First-principles data

| Compound | Case | Method | r(B–N_leaving) [Å] |
|---|---|---|---|
| third intermediate in the aqueous cleavage of the B-N bond of B(NH2)(OH)-NHB(NH2)2 (a cluster model of boron nitride) by water (helped by H3PO4) | 3 further explicit waters, etchant at 1 mol/L, associative path; at this point: adduct | B3LYP-D4/C-PCM | 1.630 |